rock-salt PbSe (Fm-3m), Al on Pb's site; r2SCAN+rVV10; shortest Al–Se separation, defect charge +1: 2.42 Å; distance of the Al atom from the lattice site, charge +1: 0.66 Å